Simulation summary

Calculations on ZnAuTi$_{4}$ in P4/mmm, tetragonal with DFT-HSE06 yield a DOS near E$_{F}$ (about ±0.4 eV) of 0.472 states/eV per atom.
With optB88-vdW, we obtain for a neutral Zr-site vacancy ($\mathrm{V_{Zr}}$) in ZrScP$_{2}$ in R$\bar{3}$m, rhombohedral (cell size N$_{atoms}$ = 52) a DOS near E$_{F}$ (about ±0.4 eV) of 0.312 states/eV per atom.
Calculations on a neutral Zn-on-Pd antisite defect ($\mathrm{Zn_{Pd}}$) in ZnPdLaGe$_{2}$ in I$\bar{4}$m2, tetragonal (cell size N$_{atoms}$ = 25) with DFT-HSE06 (remark: doubtful: the average over energy may be far from the value at the Fermi level itself, and can even change the other way) yield a DOS near E$_{F}$ (about ±0.4 eV) of 0.183 states/eV per atom.
With r²SCAN+D3(BJ)-ATM, we obtain for PdAu6 in P4/mmm a DOS near E$_{F}$ (about ±0.4 eV) of 0.275 states/eV per atom.
With DFT-r2SCAN, we obtain for a neutral Zr-site vacancy ($\mathrm{v_{Zr}}$) (site 2 of 2) in VZr$_{4}$Hf$_{3}$N$_{8}$ in R$\bar{3}$m, rhombohedral (cell size N$_{atoms}$ = 32) a DOS near E$_{F}$ (about ±0.4 eV) of 0.252 states/eV per atom, a spin polarization near the Fermi level of 5.63 %, a cell spin magnetic moment of 4.322 μB and a largest on-site spin moment of 1.865 μB.
With M06-SX, we obtain for Y$_{4}$P$_{3}$Se in I4/mmm, tetragonal a DOS near E$_{F}$ (about ±0.4 eV) of 0.177 states/eV per atom.
Calculations on a neutral Mg-site vacancy ($\mathrm{V_{Mg}}$) (site 2 of 2) in InAu$_{12}$Mg$_{3}$ in P4/mmm, tetragonal (cell size N$_{atoms}$ = 32) with DFT-PBEsol yield a DOS near E$_{F}$ (about ±0.4 eV) of 0.321 states/eV per atom.
With DFT-PBEsol, we obtain for a neutral Ir-site vacancy ($\mathrm{V_{Ir}}$) (site 3 of 3) in ordered YIr$_{2}$Ge$_{1.5}$Si$_{0.5}$ in P$\bar{4}$m2, tetragonal (cell size N$_{atoms}$ = 30) a DOS near E$_{F}$ (about ±0.4 eV) of 0.433 states/eV per atom.